* GaAlN2 (space group Pmn21): SevenNet-l3i5 (machine-learned potential) atomic volume 11.2 Å3/atom